Crystal	Case	Functional	Remark	Result
an adlayer of RhCp on Rh(100)	1.82 nm² cell	rev-vdW-DF2	not checked against measurements	average formation energy per adsorbate with respect to solid Rh, CH4 gas and H2 gas, 0.6 adsorbates/nm² 4.39 eV; average formation energy per adsorbate with respect to solid Rh, CH4 gas and H2 gas, 1.1 adsorbates/nm² 4.42 eV; average formation energy per adsorbate with respect to solid Rh, CH4 gas and H2 gas, 1.7 adsorbates/nm² 4.40 eV; average formation energy per adsorbate with respect to solid Rh, CH4 gas and H2 gas, 2.8 adsorbates/nm² 4.49 eV; average formation energy per adsorbate with respect to solid Rh, CH4 gas and H2 gas, 3.3 adsorbates/nm² 4.54 eV; average formation energy per adsorbate with respect to solid Rh, CH4 gas and H2 gas, 3.9 adsorbates/nm² 4.68 eV
an adlayer of CH3O on Al/Cu-terminated η2-CuAl(001) (axes b < c < a)	1.23 nm² cell	rev-vdW-DF2	not checked against measurements; the surface itself rearranges; at best metastable in rev-vdW-DF2; may be far too high, as forms that rebuild the surface were set aside	E_f/adsorbate (mean) at 8.1 per nm², gas references CH4, H2O and H2 -0.19 eV
an adlayer of EtCp on Al/Ru-terminated RuAl(110)	1.01 nm² cell	optB88-vdW//rev-vdW-DF2	not checked against measurements	E_form per adsorbate (mean, 1.0 nm⁻², reference states CH4(g), H2(g)) 5.33 eV; E_form per adsorbate (mean, 2.0 nm⁻², reference states CH4(g), H2(g)) 5.46 eV; E_form per adsorbate (mean, 3.0 nm⁻², reference states CH4(g), H2(g)) 5.68 eV; E_form per adsorbate (mean, 3.9 nm⁻², reference states CH4(g), H2(g)) 5.93 eV
C2H5C5H4 overlayer on Co–Si-terminated CoSi2(110)	supercell area of 1.21 nm²	r²SCAN+rVV10//rev-vdW-DF2	not checked against measurements; lies above a mixture of thinner and denser layers in rev-vdW-DF2	E_form per adsorbate (mean, 4.1 nm⁻², reference states CH4(g), H2(g)) 7.44 eV